DFT results

[RPBE] Y transport along the Σ11 (113)/[1-10] symmetric tilt grain boundary in face-centred cubic Rh (remark: the same calculation in r2SCAN missed its lab check): ΔE_sub of Y relative to the most stable Y state there = 0.09 eV, energy of substitutional Y paired with an Rh-site vacancy, relative to the lowest-energy Y state there = 0.00 eV